Computed values

Formula & Space group & Case & Method & Insertion voltage for a single Li atom [V] & Lattice volume expansion due to a single lithium interstitial [Å3] & Δμ_tot of the cell upon incorporation of a single Li atom [μB] \\
\hline
La2NiO4 & Cmce & Li interstitial (Li_i) & r2SCAN+U & -1.62 & 14.0 & 1 \\
Pt3Si & C2/m & Li interstitial (Li_i) & DFT (r2SCAN) & -0.92 & 16.2 & 0.00 \\